DFT results

[r2SCAN molecular dynamics] InGaZnO₄, PKA on the O sublattice, layered, Ga/Zn-ordered structure, axes b < a < c, bonded to 3 In and 1 Zn, 182-atom cell at 0 K, kicked along [-0.74 1 -0.52], 51° from pointing at a bonded neighbour, on a line that passes 0.7 Å from the Ga atom 3.8 Å ahead, one trajectory after a recoil of 17.2 eV (remark: may be off, as a trajectory didn't conserve energy well): distance between the recoiling atom and its original site 28.66 fs into the recoil = 2.73 Å, distance between the recoiling atom and its original site 42.84 fs into the recoil = 2.79 Å, distance between the recoiling atom and its original site 62.71 fs into the recoil = 2.52 Å, distance between the recoiling atom and its original site 93.98 fs into the recoil = 2.33 Å, distance between the recoiling atom and its original site 140.2 fs into the recoil = 2.60 Å, distance between the recoiling atom and its original site 210.94 fs into the recoil = 2.61 Å